Q: What does r2SCAN, with independent particles give for Nb₂BaNaO₆ in Fm3̄m, no. 225 (gap: HSE06, wavelength: 222, period: 90, width: 27, height: 134)?
A: The n (film, λ = 222 nm) is 2.38 and the extinction coefficient κ of the film at a wavelength of 222 nm is 1.35.